First-principles data

With r2SCAN with half a core hole, we obtain for an O atom (of a hydroxyl; neighbours Ga at 1.90 Å (which has 4 O), In at 2.21 Å (6 O); H at 0.976 Å; 0.98 Å from the defect) at interstitial H (charge +1; as a hydroxyl; nearest metals Ga at 2.4 Å, Ga at 2.7 Å, In at 2.8 Å, Ga at 3.1 Å and Ga at 3.4 Å) in amorphous phase of In-Ga-Zn-O with 3:2:1 cation stoichiometry (1 eV smearing, energy calibration from the experimental ZnO peak position) (remark: such values missed their lab check; a learned potential made the glass) a photon energy at which the O K-edge absorption cross section first reaches 0.25 Mb of 534.26 eV, a spectral centroid Ec of the oxygen K-edge absorption in the range 528 to 548 eV of 540.12 eV and a photon energy at the only peak of the oxygen K-edge X-ray absorption spectrum of 538.9 eV.
With ωB97M-V/SMD//B3LYP-D4 with no outer waters, we obtain for the aqueous conversion of [Cr(SO4)2(H2O)4]⁻ (octahedral, quartet, ligand bound by 2 sulfuryl O) to [Cr(SO4)2(H2O)3]⁻ (octahedral, quartet, ligand bound by 3 sulfuryl O) (balanced by liquid water; ligand, in any protonation state: sulfate) (remark: not checked against measurements) a standard Gibbs free energy change at 25 °C of 3.4 kJ mol⁻¹.
With PBEsol on HSE06 geometries, we obtain for a nearest-neighbor Sc_Hf–Hᵢ pair in baddeleyite-type HfO₂ (q = +1, S = 1/2, approximately C1 symmetry) a net spin magnetization summed over all H sites of 0.00 electrons, a net spin magnetization summed over all Hf sites of -0.04 electrons, a net spin magnetization summed over all O sites of 1.05 electrons and a net spin magnetization summed over all Sc sites of -0.01 electrons.
With HSE06//r2SCAN+rVV10, we obtain for AlN(101̄0) passivated by one OH on each outermost Al and one H on each outermost N, after replacing 1.1 OH per nm² by Br (surface unit cell of 0.93 nm²) (remark: the starting surface has a lower form) a ΔV_vac relative to the unmodified surface, referenced to the bulk-like potential in the slab interior of 0.37 eV.
With ωB97X-D3(BJ), we obtain for the gas-phase ligand exchange TaBr5 + BCl3 → TaBr4Cl + BBrCl2 a ΔrS(298 K, 1 bar) of 17.3 J/(mol K) and a change in zero-point energy on reaction of -0.2 kJ mol⁻¹.
Calculations on a Ge dangling bond (backed by two Si and one Ge) with added OH near the interface of SiO2 on relaxed Si0.5Ge0.5(001) (0.5 Å into the Si0.5Ge0.5 from interface 2) with HISS (remark: one site in one model; shallow levels aren't counted; a lower structure may be missing) yield a charge state stable throughout the band gap of Si₀.₅Ge₀.₅ of 0.00 e.
With r2SCAN-D4//ωB97X-D3(BJ), we obtain for the gas-phase ligand exchange MoHCp(CO)3 + SiH2Cl2 → MoCpCl(CO)3 + SiH3Cl (remark: not checked against measurements) a molar reaction enthalpy ΔrH at T = 298 K of 63.3 kJ mol⁻¹.
Calculations on a T-phase (P42/nmc) Hf₀.₅Zr₀.₅O₂ (101) film with 6 layers of metal ions and vacuum on both sides (indices on a 3.6×3.6×5.2 Å cell, alternating Hf and Zr planes, no adsorbates, 1 Be substituting Hf plus 1 O vacancy per 45 Å² supercell, dopants in the mid-film layers) with PBEsol on r2SCAN+rVV10 geometries (remark: not checked against measurements; the doped film is only metastable; includes a rearrangement of a face) yield a solution energy per Be, taking up wurtzite BeO and giving off monoclinic HfO₂ of 2.272 eV per Be and an absolute value of the change in the vacuum potential jump on dopant incorporation of 0.32 eV.
Calculations on an O atom (neighbours Zn at 1.92 Å (which has 4 O), Zn at 1.95 Å (3 O), Zn at 2.04 Å (4 O), Zn at 2.08 Å (4 O); 3.32 Å from the defect) at an O vacancy (charge 0; the missing O was bonded to 1 In and 3 Zn; nearest metals Zn at 1.7 Å, In at 1.8 Å, Zn at 2.1 Å, Zn at 2.2 Å and Zn at 3.2 Å) in amorphous In-Zn oxide (In:Zn = 1:5) with r2SCAN ΔSCF (remark: not checked against measurements; a learned potential made the glass; includes a lasting rearrangement of the glass) yield an O 1s core-level binding energy shift relative to the O average in the defect-free film of 0.54 eV.
With harmonic transition-state theory on RPBE//rev-vdW-DF2, we obtain for the reaction Ru(EtCp)2* → Ru(cyclo[C(CHCH3)CHCHCHCH])(EtCp)* + H* on Al-terminated RuAl(100) precovered with 1.9 (EtCp) per nm² (1.61 nm² cell) (remark: the layer has a lower arrangement that the search missed; the layer rearranges into a higher form than its reference, and a lower one may exist; the search may have missed a lower arrangement of the layer; may be too fast, as any rise to the separated fragments isn't counted) a log10 of the reactive uptake coefficient at 300 °C, excluding site blocking by the layer of -31.9.
With hybrid DFT (HSE06), we obtain for the point defect Mg_Ge in triclinic ordered GeSe₀.₇₅S₀.₂₅ [#2] (ordered alloy, Wyckoff 2i, site coordination 1 S + 2 Se, d_avg = 2.53 Å) an only stable charge state of 0.00 e.
Calculations on Si (Fd-3m) with Se on 1.56% of the Si sites (7.7×10²⁰ cm⁻³) (periodic array of neutral dopants, at the undoped r2SCAN lattice, no spin-orbit coupling) with DFT (r2SCAN) (remark: not checked against measurements; its carriers are neither clearly free nor bound; the conduction band edge is ill-defined) yield an energy shift on doping of the lowest component of the split conduction band minimum of -0.233 eV, a spectral weight of the lowest level formed by splitting of the conduction band edge Ec of 57 %, an energy shift on doping of the second-lowest component of the split conduction band minimum of 0.030 eV, an unfolded spectral weight of the second-lowest component of the split conduction band minimum of 21 %, a shift ΔE of the third-lowest CBM-derived level upon doping of 0.292 eV and a share of spectral weight in the third-lowest sublevel of the split CBM of 19 %.
With RPBE on rescaled PBEsol geometries, we obtain for the step along [1-12] on the (110) surface of Rh [Fm-3m] (unreconstructed, one layer high, from the vicinal (11 9 -1) surface with terraces 10.9 Å wide) (remark: rough, as it depends on the slab's thickness; such dipoles came out smaller than the few measured ones) a step-induced dipole moment μ per edge repeat (μ > 0 lowers the work function) of -0.020 D.
With hybrid DFT (HSE06), we obtain for P on Si's site with added H near the interface of nitrided SiO2 on the polar faces of 4H-SiC (0.7 Å into the 4H-SiC from interface 1, the Si face, (0001), of 4H-SiC against nitrided SiO2) (remark: one site in one model; its depth differs with its charge; not checked against measurements) an energy gain on capture of a free H atom (positive if bound) without change of the charge state +1 of 1.23 eV.
Calculations on the aqueous equilibrium [Au(C2H3N3)(H2O)3]³⁺ ⇌ [Au(C2H3N3)(OH)(H2O)2]²⁺ + H⁺ (ligand, in any protonation state: 1,2,4-triazole) with ωB97M-V/C-PCM//B3LYP-D4 with no outer waters and a literature proton hydration energy (remark: the same calculation in ωB97M-V/SMD missed its lab check) yield an acid ionization constant (pK_a) at 25 °C of -27.5.
Calculations on a C atom (bonded to 3 H and N; C-N 1.45 Å; one of 3 alike) of intact adsorbed Zr(NEtMe)4 on bare β-Si₃N₄ (0001) surface (coverage = 0.67/nm2) with PBEsol ΔSCF on r2SCAN+rVV10 geometries (remark: its lab check passed, but had no case like this; the surface is metastable, as it has a lower form; partly dissociated, with a bond stretched by over 18%) yield a C 1s core ionization energy (relative to the vacuum level of the surface with no adsorbate, calibrated using one experimental peak) of 291.19 eV.
Calculations on an In atom (bonded to 5 O; 2.87 Å from the defect) at interstitial H (charge +1; as a hydroxyl; nearest metals Zn at 2.4 Å, Zn at 2.6 Å, In at 2.7 Å, In at 2.9 Å and In at 2.9 Å) in amorphous InZnO_x (In/Zn = 2/1) with HSE06 on r2SCAN geometries (remark: such values missed their lab check, which had only other elements; a learned potential made the glass) yield an indium-115 quadrupolar coupling C_Q of -109 MHz.
Calculations on the band of the O-H stretch of OH bonded to Si (one mode per cell) at the reacting site after the step O-HfCl3* + MeNH2 → O-HfCl2(NHMe)* + HCl (earlier: HfCl4 binds at O-H and loses Cl as HCl) on α-cristobalite SiO₂(101) surface with 4.9 single silanol groups per nm² (1.6 nm² supercell) with r2SCAN+rVV10 (remark: not checked against measurements; the product may have lower forms) yield an absolute IR intensity A per cell (E-field perpendicular to the surface) of 6.4 km/mol.
Calculations on OH adsorbed on bare WC(0001), ending in W (coverage 1.14 per nm², reacted: split into O (on W) and H (on W), 1 O-H bond opened) with RPBE (remark: the same calculation in r2SCAN+rVV10 missed its lab check; other products may be lower) yield a reactive adsorption energy from the gas (negative if exothermic) of -5.09 eV.
With r2SCAN ΔSCF on HSE06 geometries, we obtain for a Si atom (bonded to 3 O at 1.62 to 1.67 Å and 1 Si at 2.42 Å; 1.3 Å from the defect's centre; 1.1 Å into the amorphous SiO2 from the SiO2/Hf0.5Zr0.5O2 interface nearest the channel's lower face) at an O vacancy (charge 0; 2.3 Å into the amorphous SiO2 from the SiO2/Hf0.5Zr0.5O2 interface nearest the channel's lower face) in a stack of film of Hf₀.₅Zr₀.₅O₂ on SiO₂-covered Si(001) (remark: atoms' shifts narrowly missed their lab check; one small model of the interface; includes a wider rearrangement of the stack; the frozen core made Si's shifts 12% too large in test molecules; includes this model's interface dipole) a binding-energy shift of the Si 2p photoemission line from its mean position in the defect-free Si interior of 2.83 eV.
Calculations on an ordered monolayer of the phosphonic acid C11H25O3P (R-PO(OH)2 → RPO3H* + ½ H2, R = undecyl) on bare Mo(110) (3.58 molecules per nm², 1 per cell) with optB88-vdW on rev-vdW-DF2 geometries (remark: this kind of calculation missed its lab check; such changes were mostly too negative; noisy by about 0.05 eV) yield a ΔΦ of -1.63 eV.
With DFT (r2SCAN), we obtain for an O atom (bonded to 3 In and 1 Zn; 3.46 Å from the defect) at an O vacancy (charge 0; the missing O was bonded to 1 In and 2 Ga; nearest metals Ga at 1.6 Å, In at 1.7 Å, Ga at 2.2 Å, Zn at 2.9 Å and In at 3.1 Å) in amorphous phase of In-Ga-Zn-O with 2:3:1 cation stoichiometry (remark: such values missed their lab check; a learned potential made the glass) a C_Q(¹⁷O) of -2.05 MHz and a quadrupolar asymmetry of 0.23.
With harmonic transition-state theory on optB88-vdW//rev-vdW-DF2, we obtain for MoO₂Cl₂* dissociation to MoO₂Cl* + Cl* on the (110) face of Si-terminated Mo₃Si carrying 3.7 N(CH₃)₂ per nm² (1.35 nm² surface supercell) (remark: the same calculation in rev-vdW-DF2 missed its lab check on clean surfaces' barriers; the layer rearranges into a higher form than its reference, and a lower one may exist; the search may have missed a lower arrangement of the layer; may be too fast, as any rise to the separated fragments isn't counted) a log10 of the rate constant of the forward reaction in s⁻¹ at 200 °C of 6.3, a log10 of the rate constant of the forward reaction in s⁻¹ at 300 °C of 7.4, a log10 of the rate constant of the forward reaction in s⁻¹ at 400 °C of 8.2 and a log10 of the reactive uptake coefficient at 300 °C, excluding site blocking by the layer of 0.0.
Calculations on Mg on C's site next to N on C's site in C [Fd-3m] (charge +1, spin 1, about C3v symmetry, nucleus: C with 3 C at 1.48 to 1.49 Å and 1 Mg at 1.87 Å, with the most spin, mean of 3 alike) with DD-PBE0 on HSE06 geometries yield an isotropic ¹³C hyperfine coupling constant of 26.5 MHz, a dipolar part of the ¹³C hyperfine interaction, (A∥ − A_iso)/2 of 24.5 MHz and a spin density integrated over the atom's Voronoi cell of 0.394 electrons.
Calculations on a nearest-neighbor Al_B–Si_B pair in h-BN (at the measured lattice, charge 0, spin 1/2, about C1 symmetry, nucleus: N with 2 B at 1.43 to 1.44 Å and 1 Si at 1.71 Å, 1.71 Å from the atom with the most spin) with PBEsol on HSE06 geometries yield a ¹⁴N Fermi contact hyperfine constant of 17.3 MHz, a ¹⁴N anisotropic hyperfine constant b (A∥ = a + 2b) of 2.64 MHz, a ¹⁴N nuclear quadrupole coupling constant of -0.95 MHz and a spin density integrated over the atom's Voronoi cell of 0.052 electrons.
Calculations on one H2O molecule in Y₂Si₂O₇ glass (one amorphous cell, at the diffusion path's bottleneck, nearest atom 1.81 Å from its center in the gas-free matrix, minimum penetrant–matrix distance H–O 1.35 Å) with transition-state theory on r2SCAN+rVV10 (remark: not checked against measurements; a learned potential made the glass; bonds of the glass change; may hold only below about 10^-6 Pa; for the intact gas, which may also react with the glass; the gas reacts beyond the saddle; a lower path may be missing; uncertain by an order of magnitude or more; a real film may be far more permeable) yield a log₁₀ gas permeability in mol·m/(m²·s·Pa), that cell, dilute limit, 25 °C of -46.1.
With r2SCAN+rVV10//rev-vdW-DF2, we obtain for Ir(C2H4)2(acac) adsorbed on Ir(211) precovered with 1.6 acac per nm² (1.82 nm² cell, acac: acetylacetonate) (remark: the same calculation in rev-vdW-DF2 missed its lab check on clean surfaces; the layer has a lower arrangement that the search missed; the search may have missed a lower arrangement of the layer) an adsorption energy, with more negative values meaning stronger binding of -2.74 eV.
With HSE06 (partly with r2SCAN force constants) + T-matrix, we obtain for the point defect O_Ge in zinc-blende Ge₀.₅Si₀.₅ (ordered supercell, q = -1, 1 unpaired electron, off-site O (interstitial–vacancy-like)) (remark: not checked against measurements; leaves out scattering by the defect's spin or reorientation; from a small supercell, whose images affect the defect strongly; the real, disordered material conducts heat much less well) a first (lowest) phonon-scattering resonance frequency, from phase shifts, whether sharp or broad of 3.0 THz.
Calculations on Ru(dmpd)2 adsorbed on Ru(0001) precovered with 0.6 dmpd per nm² (1.59 nm² cell, dmpd: 2,4-dimethylpentadienyl) with r2SCAN+rVV10//rev-vdW-DF2 (remark: the same calculation in rev-vdW-DF2 missed its lab check on clean surfaces) yield an adsorption energy, with more negative values meaning stronger binding of -1.71 eV and a change in adsorption energy relative to the clean surface (positive = weaker binding) of 0.25 eV.
Calculations on the point defect Heᵢ in hexagonal titanium silicide (Ti₅Si₃) [#193] (ground-state configuration, He in 3-fold Ti coordination, gaseous He as reservoir) with RPBE on rescaled r2SCAN geometries (remark: not checked against measurements) yield an E_sol (no ZPE) of 2.39 eV and a heat of solution with the ZPE correction calculated in r2SCAN of 2.47 eV.
Calculations on Bi on Si's site next to interstitial N in diamond cubic Si [Fd-3m] (net spin 1 μB at charge +1 and 0 μB at charge 0) with r2SCAN + one-dimensional multiphonon theory with HSE06 coupling (remark: such values missed their lab check badly, and real capture can be far faster) yield a direct multiphonon hole capture cross-section at 300 K, charge state 0 of 5.6e-15 cm².
Calculations on the etch step Br2(g) → Br (on a further Ge) + Br (on the site's own Ge), with the surface's Ge-Ge and Ge-Ge (the named bond) parted (the first reaction of Br2 near the Ge-Ge back bond of (*Ge)2GeBr2; once the site has reacted with 1 HBr) on Ge(111), with one H on each top Ge atom (1.25 nm² cell) with transition-state theory on HSE06-D3(BJ)//r2SCAN+rVV10 (remark: r2SCAN+rVV10 missed its lab check on barriers; a lower path may exist; another bond may react more easily) yield a base-10 logarithm of the forward rate per unoccupied site in s⁻¹, from the gas at 1 Torr, 25 °C of -5.1, a base-10 logarithm of the forward rate per unoccupied site in s⁻¹, from the gas at 1 Torr, 250 °C of -1.9, a base-10 logarithm of the forward rate per unoccupied site in s⁻¹, from the gas at 1 Torr, 600 °C of 0.0, a log10 of the first-order rate constant in s⁻¹ for reaction of the adsorbed reactant at 25 °C of -2.7, a log10 of the first-order rate constant in s⁻¹ for reaction of the adsorbed reactant at 250 °C of 4.0 and a log10 of the first-order rate constant in s⁻¹ for reaction of the adsorbed reactant at 600 °C of 7.5.